Simulation summary

CH₃NC(CH₂)NCH₂ dissociation into CH₃NCCH₂ and CH₂N on the Si-terminated (011) surface of MnP-type RhSi (lattice axes b < a < c)
functional: rev-vdW-DF2
N-C bond length in the transition state (breaking bond): 1.94 Å
magnitude of the TS imaginary frequency with the slab atoms held fixed: 300 cm-1
q_ads(TS), net Bader charge: -1.24 e
ZPVE correction to the forward barrier height: -0.10 eV

CaNi₂P₂ [I4/mmm, no. 139], (110) top surface, current in that plane and perpendicular to [1-11], single crystal with fully diffuse surfaces
functional: r²SCAN + a Boltzmann size-effect model
remark: not checked against measurements; its bulk resistivity comes from a calculation that missed its lab check
electrical resistivity at T = 295 K for a square cross-section interconnect line with 5 nm width: 43.4 micro-ohm cm
electrical resistivity at T = 295 K for a square cross-section interconnect line with 10 nm width: 29.5 micro-ohm cm
electrical resistivity at T = 295 K for a square cross-section interconnect line with 20 nm width: 22.5 micro-ohm cm